DFT results

At the r²SCAN level, Ag$_{2}$PtSc (I4/mmm, #139) shows a calculated band gap of 0.00 eV.
At the HSE06 level, BaSCl (Immm, #71) shows a calculated band gap of 3.43 eV.